Q: What does r2SCAN meta-GGA give for DyCoSn (Pnma)?
A: The elastic modulus c44 is 59.5 GPa, the elastic modulus c55 is 54.6 GPa and the elastic modulus c66 is 56.7 GPa.